DFT-r2SCAN predicts that vacancy-mediated In diffusion on the La sublattice in A-type lanthanum oxide (path: the lowest for long-range travel within one plane, charge -3) (remark: not checked against measurements) has a migration barrier of 1.48 eV.
DFT-PBEsol gives a Cu vacancy in CuAl (space group C2/m) (unit cell angle β = 125°) (remark: the same calculation in r2SCAN missed its lab check on diffusion in compounds) a migration barrier (along a) of 1.33 eV, an activation energy of diffusion, formation plus migration (along a, stoichiometric crystal at 300 °C) of 1.71 eV, a migration barrier (along b) of 1.33 eV and an activation energy of diffusion, formation plus migration (along b, stoichiometric crystal at 300 °C) of 1.71 eV.
DFT-r2SCAN predicts that the Al vacancy on Al/Li-terminated L12 Al3Li(111) (top atoms shifted to the lowest form found in the cut's own cell) (remark: this method missed its lab check on pure metals' adatoms; its lowest form is Al vacancy plus Li on Al's site plus Al on Li's site; a lower form of the defect may exist; this form of the face wouldn't be stable in equilibrium) has a migration barrier (along [10-1]) of 0.64 eV, an activation energy of diffusion, formation plus migration (along [10-1], stoichiometric crystal at 300 °C) of 0.87 eV, a migration barrier counted from the lowest metastable state on its path (along [10-1]) of 0.59 eV, a migration barrier (across [10-1]) of 0.77 eV, an activation energy of diffusion, formation plus migration (across [10-1], stoichiometric crystal at 300 °C) of 0.99 eV and a migration barrier counted from the lowest metastable state on its path (across [10-1]) of 0.71 eV.
DFT-r2SCAN predicts that the Ni adatom on the Si-terminated NiSi(011) surface (MnP structure) (unreconstructed surface, lowest-energy termination) (remark: this method missed its lab check on pure metals' adatoms; uses lower magnetic states in which it wasn't relaxed) has a migration barrier (along [100]) of 0.98 eV, an activation energy of diffusion, formation plus migration (along [100], stoichiometric crystal at 300 °C) of 2.11 eV, a migration barrier (across [100]) of 0.67 eV and an activation energy of diffusion, formation plus migration (across [100], stoichiometric crystal at 300 °C) of 1.79 eV.